hafnium germanate (No. 113), (100) face, 4.6-Å-thick slab / rSCAN / calculated E_gap 3.44 eV
Ti3Co3NiPtAl2 (Cm) / PET-OMat-S (machine-learned potential) / ΔHf -0.58 eV per atom
intermetallic LiZrNiIn (No. 216) / DD-r2SCANH / calculated maximum gap around the Fermi energy 0.885 eV / calculated energy gap between occupied and unoccupied states 0.885 eV
Ba4GeP (No. 70), substitutional Ga impurity at the Ge site, 1 out of 4 / DFT-r2SCAN / ΔE_sub 1.03 eV